First-principles data

Crystal  Space group  Theory  Result
Hf2Fe2Si2C  C2/m  DFT (r2SCAN)  C44 158 GPa; C55 109 GPa; C66 106 GPa; C15 18.9 GPa; C25 2.4 GPa; C35 -18.6 GPa
Sc4SiC2Bi  P-6m2  DFT (r2SCAN)  partial DOS of Sc 3d states at EF per eV and Sc atom 0.41; partial DOS of Si 3p states at EF per eV and Si atom 0.33; partial DOS of C 2p states at EF per eV and C atom 0.015; partial DOS of Bi 6s states at EF per eV and Bi atom 0.016; partial DOS of Bi 6p states at EF per eV and Bi atom 0.31